At the DFT-PBE level, SnAuPd (I4/mmm) shows a lowest optical phonon at the zone centre (negative if imaginary) of 49.46 cm⁻¹.